Calculated properties

Si2 Zr1 [Cmcm, No. 63], point defect Na_i by DFT (r2SCAN) (remark: not checked against measurements; it pushes an atom of Si off its site) => solution energy (against bulk Na) 4.27 eV
monoclinic HfO2, (F_O + Nb_Hf) complex, charge -1, spin 1/2, on the O site with 3 Hf at a mean 2.08 Å, about C1 symmetry, nucleus: F with 2 Hf at 2.09 to 2.22 Å and 1 Nb at 2.24 Å, part of the defect, 2.24 Å from the atom with the most spin by PBEsol on HSE06 geometries (remark: this charge is never the stable one; in a test radical the isotropic part was over 25% off the all-electron value) => isotropic ¹⁹F hyperfine coupling a -18.3 MHz, axial ¹⁹F hyperfine coupling b (A∥ = a + 2b) -7.66 MHz
α-Al2O3 [R-3c, No. 167], point defect Zr_Al, spin magnetic moments of 0 and 1 μB in charge states +1 and 0, respectively by hybrid DFT (HSE06) => transition level above valence band (+1/0) 6.14 eV, transition level below conduction band (+1/0) 1.97 eV
(Ca, Zr) co-substituted perovskite SrTiO3 (6 Ca on Sr sites and 6 Zr on Ti sites per 8 formula units), SG P1, 1 SQS cell, unstressed, pc axes a ≤ b ≤ c by DFT-PBEsol (remark: not checked against measurements) => lattice constant a 3.963 Å, lattice constant b 3.968 Å, lattice constant c 3.998 Å, volume per formula unit 62.84 Å³
wurtzite AlN with Mg on 25% of the cation sites and Hf on 25% of the cation sites, with the dopants filling whole columns along c, stress-free, Al24Mg12Hf12N48 cell, lowest unconstrained path found for polarization reversal in 48 formula units by DFT-PBEsol (remark: not checked against measurements) => switching barrier 26.7 meV per formula unit
unsupported 6-cation-layer HfO2 (111) slab cleaved from the monoclinic P21/c phase, no adsorbates, 1 Ti_Hf per 49 Å² supercell, dopants in the outermost cation plane by r2SCAN on r2SCAN+rVV10 geometries (remark: not checked against measurements) => solution energy (taking up rutile TiO2 and giving off monoclinic HfO2) -0.017 eV per Ti, change on doping in the vacuum-level step (face near the dopants minus far face) 0.26 eV
amorphous gallium zinc oxide with an atomic Ga:Zn ratio of 1:5, O atom (bonded to 1 Ga and 2 Zn; 3.40 Å from the defect) at an O vacancy (charge 0; the missing O was bonded to 2 Ga and 1 Zn; nearest metals Ga at 1.3 Å, Ga at 1.5 Å, Zn at 2.6 Å, Zn at 3.1 Å and Zn at 3.1 Å) by DFT (r2SCAN) (remark: such values missed their lab check; a learned potential made the glass) => quadrupole coupling C_Q of ¹⁷O 4.04 MHz, field-gradient asymmetry η 0.49
layered hexagonal (held flat) GaN with In on 16.7% of the cation sites, clamped to the wurtzite phase's (0001) plane at -3% biaxial strain, one quasi-random Ga40In8N48 cell by r2SCAN+rVV10 (remark: not checked against measurements) => energy relative to the wurtzite film 665.2 meV per formula unit
H-passivated Si(111) (one H per top-layer Si), recoil ejection of SiH from the surface, one trajectory following a 10.3 eV kick to the entire SiH group, 50° from the outward normal at a random open azimuth, 3 Si-Si bonds to the surface, Si 1.50 Å beneath the uppermost atom, cell area 1.15 nm², 0 K by r2SCAN molecular dynamics => rise of the SiH (at 9.97 fs) 0.52 Å, rise of the SiH (at 21.55 fs) 1.05 Å, rise of the SiH (at 34.84 fs) 1.52 Å, rise of the SiH (at 53.13 fs) 2.02 Å, rise of the SiH (at 72.89 fs) 2.51 Å, rise of the SiH (at 92.88 fs) 3.01 Å
gas-phase formation of Hf(CH3S)Cl3 and HCl from HfCl4 and CH3SH by protonolysis by PW6B95-D3(BJ)//ωB97X-D3(BJ) (remark: the same calculation in ωB97M-V missed its lab check on activation energies; the saddle lies below the separated products) => activation enthalpy at 298 K (from separated reactants, singlet path) 55.4 kJ/mol
C1 Hf1 [Fm-3m, No. 225], Zn interstitial migration by DFT (r2SCAN) => Bader charge of Zn (at the transition state) 0.31 e, magnetic moment of Zn (at the transition state) 0 μB, relaxation volume (at the transition state) 20.0 Å³, shortest Zn-C distance (at the transition state) 1.85 Å, shortest Zn-Hf distance (at the transition state) 2.20 Å
amorphous Ga-Zn oxide (Ga:Zn = 5:1), O atom (neighbours Ga at 1.85 Å (which has 4 O), Ga at 1.87 Å (4 O), Ga at 1.91 Å (4 O)), defect-free, quenched sample 4, 1 eV broadening, energy scale calibrated to ZnO's measured peak by LAK with a full core hole on r2SCAN geometries (remark: not checked against measurements; a learned potential made the glass) => peak cross-section of the O K-edge absorption (1st of 2 peaks) 1.27 Mb, peak cross-section of the O K-edge absorption (2nd of 2 peaks) 0.42 Mb